Simulation summary

Q: What does HSE06-D3(BJ) on r²SCAN+rVV10 geometries give for an antiparallel bilayer of WSi2N4 midway between AbBcBbA BaAcAaB and AbBcBbA CbBaBbC stacking (sites lettered from the bottom, anions in capitals) (remark: not checked against measurements; sensitive to the layer spacing, which this method didn't relax)?
A: The energy relative to AbBcBbA BaAcAaB stacking is 49.73 meV per unit cell.